We ran DFT-LDA on Sn$_4$S$_2$TeSe (Pm) (remark: doubtful: the k-points may have missed a band edge, or a crossing of bands) and found that its electron band mass is 0.35 m_e.